Simulation summary

| Crystal | Space group | System | Functional | Remark | Relative energy taking the C2/m atomic ordering with 67% unlike-species pairs as zero [meV/atom] |
|---|---|---|---|---|---|
| monoclinic HfZn3AlGa2 | C2/m | 33% unlike-species pairs, C2/m ordering | vdW-DF | doubtful: it includes the strain energy of another functional's geometry | 0.311 |
| triclinic Fr3CuAg2Bi2 | P-1 | 33% unlike-species pairs, P-1 ordering | HSE12 | doubtful: it includes the strain energy of another functional's geometry | -0.848 |
| triclinic HfSiGe2O8 | P-1 | 67% unlike-species pairs, P-1 ordering | RPA@r2SCAN | - | 17.82 |
| monoclinic CsAgAu2Se2 | C2/m | 33% unlike-species pairs, C2/m ordering | PBEsol+D3(BJ) | doubtful: it includes the strain energy of another functional's geometry | 3.944 |